{"formula": "Hf-doped ZnO (P63mc, 6.25% of Zn sites substituted, 2.6×10²¹ cm⁻³)", "case": "non-SOC calculation, ordered array of charge-neutral dopants, undoped r2SCAN cell parameters, dopant point group 3m", "xc": "TASK on r²SCAN geometries", "remark": "not checked against measurements; another form is close in energy, and other methods may prefer it", "Ω_cell × rms electron–dopant matrix element Mkk′ for k and k′ 0.60 Å⁻¹ apart at 1.05 eV from the band edge [eV Å³]": 49}
{"formula": "Se-substituted cubic BN (F-43m) ([Se] = 2.7×10²¹ cm⁻³, 3.12% of N sites)", "case": "periodic dopants in charge state q = 0, undoped lattice parameters from r2SCAN, w/o SOC", "xc": "HSE06 on r²SCAN geometries", "remark": "not checked against measurements", "Ω_cell × rms electron–dopant matrix element Mkk′ for k and k′ 1.74 Å⁻¹ apart at 0.00 eV from the band edge [eV Å³]": 58}
{"formula": "cubic SrTiO3 (Pm-3m) with Sn on 12.5% of the Ti sites (2.1×10²¹ cm⁻³)", "case": "periodic array of neutral dopants, at the undoped r2SCAN lattice, no spin-orbit coupling", "xc": "LAK on r²SCAN geometries", "remark": "not checked against measurements; forms that distort the whole host were lower", "Ω_cell × rms electron–dopant matrix element Mkk′ for k and k′ 0.80 Å⁻¹ apart at 0.09 eV from the band edge [eV Å³]": 140}
{"formula": "Mo_Ge-doped rutile-type GeO2 (P42/mnm) at 2.08% Ge-site occupancy (7.5×10^20 cm^-3)", "case": "periodic dopants in charge state q = 0, undoped lattice parameters from r2SCAN, w/o SOC", "xc": "r²SCAN", "remark": "not checked against measurements", "Ω_cell × rms electron–dopant matrix element Mkk′ for k and k′ 0.62 Å⁻¹ apart at 1.07 eV from the band edge [eV Å³]": 38}
{"formula": "P6_3mc AlN with a substitutional Se_N concentration of 6.7×10²⁰ cm⁻³ (1.39% of N sites)", "case": "periodic neutral dopants, r2SCAN lattice of the undoped material, dopant site symmetry m, SOC not included", "xc": "r²SCAN", "remark": "not checked against measurements", "Ω_cell × rms electron–dopant matrix element Mkk′ for k and k′ 0.42 Å⁻¹ apart at 0.50 eV from the band edge [eV Å³]": 100}
{"formula": "diamond:Sb (Fd-3m host, 1.56% Sb occupancy of the C sites, 2.8×10²¹ dopants per cm³)", "case": "periodic dopants in charge state q = 0, undoped lattice parameters from r2SCAN, w/o SOC", "xc": "TASK on r²SCAN geometries", "remark": "not checked against measurements", "Ω_cell × rms electron–dopant matrix element Mkk′ for k and k′ 0.88 Å⁻¹ apart at 0.00 eV from the band edge [eV Å³]": 44}
{"formula": "bulk InSb (F-43m) in which 3.12% of the antimony sites are occupied by tellurium (impurity density 4.5×10²⁰ cm⁻³)", "case": "periodic dopant array, charge state q = 0, cell fixed to the undoped r2SCAN+rVV10 lattice, no SOC", "xc": "TASK on r²SCAN geometries", "remark": "not checked against measurements", "Ω_cell × rms electron–dopant matrix element Mkk′ for k and k′ 0.83 Å⁻¹ apart at 0.74 eV from the band edge [eV Å³]": 59}
{"formula": "3C polytype of SiC (F-43m) with vanadium substituting for 6.25% of the silicon at a dopant density of 3.0×10²¹ cm⁻³", "case": "non-SOC calculation, ordered array of charge-neutral dopants, undoped r2SCAN cell parameters, dopant point group -42m", "xc": "HSE06 on r²SCAN geometries", "remark": "not checked against measurements; another form is close in energy, and other methods may prefer it", "Ω_cell × rms electron–dopant matrix element Mkk′ for k and k′ 1.44 Å⁻¹ apart at 0.00 eV from the band edge [eV Å³]": 4}
{"formula": "In-substituted α-Ga2O3 (R-3c) ([In] = 1.3×10²¹ cm⁻³, 3.12% of Ga sites)", "case": "periodic dopants in charge state q = 0, undoped lattice parameters from r2SCAN, w/o SOC", "xc": "TASK on r²SCAN geometries", "remark": "not checked against measurements", "Ω_cell × rms electron–dopant matrix element Mkk′ for k and k′ 0.70 Å⁻¹ apart at 1.31 eV from the band edge [eV Å³]": 15}
{"formula": "W_Ge-doped rutile-type GeO2 (P42/mnm) at 2.08% Ge-site occupancy (7.5×10^20 cm^-3)", "case": "neutral dopant array, unrelaxed cell (undoped r2SCAN lattice), site symmetry mmm, SOC off", "xc": "TASK on r²SCAN geometries", "remark": "not checked against measurements; another form is close in energy, and other methods may prefer it", "Ω_cell × rms electron–dopant matrix element Mkk′ for k and k′ 0.62 Å⁻¹ apart at 1.07 eV from the band edge [eV Å³]": 30}
{"formula": "ZnO (P63mc) with Ti on 1.39% of the Zn sites (5.9×10²⁰ cm⁻³)", "case": "periodic array of neutral dopants, at the undoped r2SCAN lattice, no spin-orbit coupling", "xc": "TASK on r²SCAN geometries", "remark": "not checked against measurements", "Ω_cell × rms electron–dopant matrix element Mkk′ for k and k′ 0.40 Å⁻¹ apart at 0.54 eV from the band edge [eV Å³]": 54}
{"formula": "bulk GaSb (F-43m) in which Se substitutes for 6.25% of the Sb (N_Se = 1.1×10²¹ cm⁻³)", "case": "periodic dopant array, charge state q = 0, cell fixed to the undoped r2SCAN+rVV10 lattice, no SOC", "xc": "r²SCAN", "remark": "not checked against measurements", "Ω_cell × rms electron–dopant matrix element Mkk′ for k and k′ 1.03 Å⁻¹ apart at 0.17 eV from the band edge [eV Å³]": 93}
{"formula": "BAs (F-43m) with Si on 1.56% of the B sites (5.7×10²⁰ cm⁻³)", "case": "periodic array of neutral dopants, at the undoped r2SCAN lattice, no spin-orbit coupling", "xc": "LAK on r²SCAN geometries", "remark": "not checked against measurements", "Ω_cell × rms electron–dopant matrix element Mkk′ for k and k′ 0.66 Å⁻¹ apart at 0.01 eV from the band edge [eV Å³]": 25}
{"formula": "Se-doped In2O3 (Ia-3, 9.5×10²⁰ cm⁻³, 3.12% of In sites substituted)", "case": "charge-neutral periodic doping, site bonded to 6 oxygen atoms, cell fixed to the undoped r2SCAN lattice, dopant site symmetry 1, no spin-orbit interaction", "xc": "HSE06 on r²SCAN geometries", "remark": "not checked against measurements; another form is close in energy, and other methods may prefer it", "Ω_cell × rms electron–dopant matrix element Mkk′ for k and k′ 0.62 Å⁻¹ apart at 1.21 eV from the band edge [eV Å³]": 100}
{"formula": "bulk InP (F-43m) in which Sc substitutes for 6.25% of the In (N_Sc = 1.2×10²¹ cm⁻³)", "case": "periodic dopant array, charge state q = 0, cell fixed to the undoped r2SCAN+rVV10 lattice, no SOC", "xc": "HSE06 on r²SCAN geometries", "remark": "not checked against measurements", "Ω_cell × rms electron–dopant matrix element Mkk′ for k and k′ 1.07 Å⁻¹ apart at 0.81 eV from the band edge [eV Å³]": 80}
{"formula": "Zn2SnO4 (P4122) doped with Cl on 1.56% of the O sites (7.7×10²⁰ cm⁻³)", "case": "periodic array of neutral dopants, site beside 3 Zn and 1 Sn, at the undoped r2SCAN lattice, no spin-orbit coupling", "xc": "r²SCAN", "remark": "not checked against measurements", "Ω_cell × rms electron–dopant matrix element Mkk′ for k and k′ 0.63 Å⁻¹ apart at 1.11 eV from the band edge [eV Å³]": 23}
{"formula": "In-doped MgZnO2 (Pmc2₁), 6.25% In_Mg, 1.3×10²¹ cm⁻³", "case": "ordered alloy, periodically repeated neutral dopants, lattice constants fixed at the undoped r2SCAN values, no SOC", "xc": "HSE06 on r²SCAN geometries", "remark": "not checked against measurements", "Ω_cell × rms electron–dopant matrix element Mkk′ for k and k′ 0.74 Å⁻¹ apart at 1.26 eV from the band edge [eV Å³]": 220}
{"formula": "R3m-structured InGaZnO4 with 7.7×10²⁰ Sc atoms per cubic centimeter in place of 6.25% of its Ga atoms", "case": "gallium and zinc occupying different crystal layers, neutral dopant superlattice, r2SCAN cell parameters of the undoped host, SOC excluded", "xc": "r²SCAN", "remark": "not checked against measurements", "Ω_cell × rms electron–dopant matrix element Mkk′ for k and k′ 0.60 Å⁻¹ apart at 1.09 eV from the band edge [eV Å³]": 56}
{"formula": "heavily V-doped ZnO (P6₃mc) at a doping level of 5.9×10²⁰ cm⁻³ (1.39% of Zn replaced)", "case": "periodic dopants in charge state q = 0, undoped lattice parameters from r2SCAN, w/o SOC", "xc": "TASK on r²SCAN geometries", "remark": "not checked against measurements", "Ω_cell × rms electron–dopant matrix element Mkk′ for k and k′ 0.40 Å⁻¹ apart at 0.54 eV from the band edge [eV Å³]": 17}